According to r2SCAN+rVV10, tetrakis(dimethylamido)hafnium adsorbed on a full inhibitor layer of butylamine (bound by BuNH2 → C4H10N* + ½ H2; 2.5 per nm²) on bare Ru(0001) surface (1.57 nm² of surface per supercell) has a closest approach of the molecule's H to any surface Ru atom of 2.82 Å, a height of the precursor's Hf relative to the undisturbed layer's topmost non-H atom of 1.6 Å and a net charge of the adsorbed molecule by Bader charge analysis of -0.02 e.